RbHSeO₃ in P1̄ by DFT-HSE06 => computed energy gap 5.8 eV
Pd₃KP₄ in P6/mmm by DFT-r2SCAN => computed energy gap 0.0 eV
CsPN₂ in Cmce by DFT-r2SCAN => computed energy gap 3.3 eV
AuCsBrCl₂ in I4/mmm by r²SCAN+rVV10 => computed energy gap 0.7 eV
WMg₂Te₂Cl₄ in P3m1 by DFT-HSE06 => computed energy gap 1.3 eV
PbF₂ in P6₃mc by G0W0 with spin-orbit coupling => computed energy gap 6.3 eV [experiment: PbF2 (CaF2 type, Fm-3m): band gap = 5.0 eV (approximate)]
LiN3 in C2/m by DFT-HSE06 => computed energy gap 5.0 eV
Ag₅NaAs in P4/nmm by r²SCAN+rVV10 => computed energy gap 0.0 eV